DFT results

hexagonal Zr₆SnBi₂(10-10) (#189), t_film = 13.3 Å; SOGGA; E_vac − EF 3.62 eV
tetragonal rubidium perrhenate (#88); r²SCAN; average volume per atom 18.8 Å3/atom
monoclinic Ba₂AgCu (#11); GGA-PBEsol; average volume per atom 32.5 Å3/atom
orthorhombic FrAuSe (#63); HSE; unit-cell edge length a 7.469 Å; unit-cell parameter b 8.877 Å; c lattice constant 7.228 Å; ρ 6.916 g/cm^3; average distance from each atom to its closest neighbor 2.863 Å; closest atom–atom distance 2.434 Å
GeSb2Te4 (R3m), V substituting for Ge, 1 in 4; DFT-LDA; calculated energy gap between occupied and unoccupied states 0.000 eV
Sr2CuGe2 (C2/m), (001) surface, 9.9 Å film; vdW-DF3-opt2; E_vac − EF 3.08 eV
CrIrCo2 (Cmcm), (001) surface, 6.0 Å film; GGA-PBEsol (remark: doubtful); average distance from each atom to its closest neighbor 2.443 Å; distance between the top and bottom atomic planes of the slab 4.007 Å; closest atom–atom distance 2.428 Å
LiAuP2 (C2/m), (010) surface, 11.3 Å film; r2SCAN+SOC (remark: doubtful: it includes the strain energy of another functional's geometry); surface energy per unit area 0.83 J/m^2
monoclinic W₅Mo₄(100) (#12), t_film = 4.7 Å; EAM (force field); surface energy per unit area 2.90 J/m^2
tetragonal Al₂AsSb (#122); DFT-LDA (remark: doubtful: it includes the strain energy of another functional's geometry); formation energy -0.31 eV per atom
fcc plutonium dihydride, neutral C in an interstitial position (Cᵢ), simulation box of 24 atoms; r²SCAN (remark: not the ground state); density of states within about 0.4 eV of the Fermi energy 0.889 states/eV per atom; spin polarisation near the Fermi level 86.78 %; net μ_spin per cell 42.45 μB; maximum atom-resolved spin moment 4.365 μB
rhombohedral Al₅P₃AsSb(11-20) (#160), t_film = 4.0 Å; GGA-PBEsol; valence band maximum below the vacuum level 5.73 eV
Cu2CdGeSTe3 (Cm), (010) surface, 4.2 Å film; HSE; calculated bandgap 1.94 eV
tetragonal CaAu₂Ge₂ (#139), neutral Ca-on-Au antisite (CaAu), simulation box of 25 atoms; BEEF-vdW; density of states within about 0.4 eV of the Fermi energy 0.305 states/eV per atom
Ta3Mo5C4N4 (Cm), B substituting for C (site 3 of 3), 1 in 8; r2SCAN+SOC (remark: doubtful: it includes the strain energy of another functional's geometry); substitutional energy 0.53 eV
CsCaHClF (Pmmm); MS0 (remark: doubtful: the cell and its end members may not have kept one structure); mixing enthalpy with respect to P4/mmm CsCaHF₂ and P4/mmm CsCaHCl₂ 49.98 meV per atom
monoclinic AgNCO (#11), 2D form, 1 ML; HSE06+D3; calculated bandgap 4.58 eV
rhombohedral BaSrCl₄ (#166); rMS-RPBEl; orientationally averaged effective hole mass (harmonic average) 1.337 m0
hexagonal In₂PAs(11-20) (#187), t_film = 9.7 Å; GGA-PBEsol; E_vac − EF 5.03 eV
tetragonal Sc₄TiN₅(110) (#139), t_film = 8.8 Å; r²SCAN; E_vac − EF 2.52 eV
VOF (P41212), (001) surface, 9.1 Å film; r²SCAN; EA 3.65 eV
tetragonal ScMn₄Al₈ (#139), neutral Al-on-Mn antisite (AlMn), simulation box of 26 atoms; TM; density of states within about 0.4 eV of the Fermi energy 0.563 states/eV per atom
Ca2RhPt3 (R-3m), neutral C interstitial, 24-atom cell, from the pure elements; GGA-PBEsol; formation energy E_f 2.48 eV
CaGa2O4 (Fd-3m), neutral Ca vacancy, 28-atom cell, from the pure elements; r2SCAN+D3(BJ); formation energy E_f 9.39 eV
MgZrTiO5 (C2/m), (100) surface, 10.0 Å film; HSE; calculated direct gap Eg,dir 4.420 eV
orthorhombic LaSO(110) (#64), t_film = 5.4 Å; GGA-PBEsol; valence band maximum below the vacuum level 3.99 eV
rhombohedral SiSbSe₃ (#148), 2D form, 1 ML; HSE06+D3; EA 4.07 eV
rhombohedral Mo₂AlC (#160), Mo-site Nb (NbMo) (site 2 of 2), 1 in every 14 substituted; HSE; substitutional energy -0.97 eV
tetragonal Zr₂PdNi₃In₂ (#115); HISS; density of states within about 0.4 eV of the Fermi energy 0.486 states/eV per atom
tetragonal TiTaSb (#139), neutral vacant Ti site (VTi), simulation box of 30 atoms; HSE; density of states within about 0.4 eV of the Fermi energy 0.470 states/eV per atom
cubic Pt₃Al, Pt-site Sn (SnPt), 1 in every 24 substituted; GGA-PBEsol; substitutional energy -0.30 eV
monoclinic YGaI₄ (#12), 2D form, 3-layer-thick film; HISS (remark: doubtful: the result may have an error that comes from the set-up or the analysis); conduction-band effective mass 0.62 m0